| Compound | Space group | Theory | Remark | Energy difference ΔE with respect to the I4/m ordered configuration [meV/atom] |
|---|---|---|---|---|
| tetragonal Sr2TiSnO6 | P4/mcc | rigid-ion Morse (force field) | doubtful | 3.746 |